Formula	Space group	Case	Functional	Remark	Result
Pd3Cu intermetallic	No. 194	-	MACE-MPA-0 (machine-learned potential)	-	cell volume per atom 15 Å3/atom
La2PtCu3	Fmmm	Au substituting for Pt, 1 in 6	HSE06	-	DOS near EF (about ±0.4 eV) 0.522 states/eV per atom
Np	P4/nmm	-	WC	-	DOS near EF (about ±0.2 eV) 2.124 states/eV per atom
SrZr2Pt2 intermetallic	No. 139	neutral vacant platinum site (Va_Pt), 25 atoms per supercell, pure elements as reference	MACE-MPA-0 (machine-learned potential)	-	ΔEf 3.9 eV
tin chromium selenide Sn2Cr3Se8	No. 12	neutral vacant tin site (Va_Sn), periodic cell with 26 atoms	MS0	-	DOS near EF (about ±0.4 eV) 0.238 states/eV per atom; spin polarization near EF 32.41 %; total spin moment per cell 15.2 Bohr magnetons; largest on-site spin moment 3.043 Bohr magnetons
Cu3Au-type Ir3Nb	-	tin incorporated on the iridium sublattice (Sn_Ir), 1 of 24 replaced	HSE06	-	substitutional energy 1.6 eV
Mg4LaIr2	P42/mnm	-	PBEsol	-	DOS near EF (about ±0.4 eV) 0.396 states/eV per atom
tin tungsten molybdenum selenide SnWMoSe6	No. 8	-	SOGGA	-	calculated bandgap energy 0.0 eV
niobium gallium fluoride NbGaF6	-	thin (001)-oriented layer, ~13 Å thick, indexed on the ordered crystal's axes, outermost F replaced by Cl	WC	-	IP 7.3 eV
Zr2Br3Cl3	No. 189	iodine incorporated on the chlorine sublattice (I_Cl), 1 of 9 replaced	HSE06+D3(BJ)	doubtful: the cells may differ in a second way, such as a distortion that only some of them made, so their differences needn't come from the stated change	calculated width of the largest electronic gap close to EF 1.302 eV; calculated HOMO-LUMO gap 1.013 eV
ScZr2Co intermetallic	No. 62	(110) surface, d_slab = 7.6 Å	PBEsol	-	workfunction 3.9 eV
Hf2ZrSn2Se10	P-1	Sb substituting for Se (next to 1 Hf and 2 Sn), 1 in 20	r2SCAN+D3(BJ)	-	length of lattice vector a 3.767 Å; b-axis lattice constant 7.215 Å; c lattice constant 15.28 Å; average bond length at the dopant site (3 nearest neighbors) 2.875 Å; lattice volume change on a per-atom basis 2.224 %
Cu2Al3 intermetallic	No. 164	(11-20) surface, d_slab = 4.1 Å	PBEsol	doubtful	workfunction 4.5 eV
MoCr4Ir intermetallic	No. 216	neutral iridium on the chromium site (Ir_Cr), periodic cell with 24 atoms	HLE17	-	DOS near EF (about ±0.4 eV) 1.054 states/eV per atom
CaRuGa2	Pnma	-	PBEsol	-	E_f -0.4 eV atom⁻¹
eta-Fe5Si3	-	palladium incorporated on the iron sublattice (Pd_Fe) (15-fold site), 1 of 20 replaced	r2SCAN	-	length of lattice vector a 6.729 Å; c lattice constant 4.673 Å; average bond length at the dopant site (15 nearest neighbors) 2.735 Å; lattice volume change on a per-atom basis 1.050 %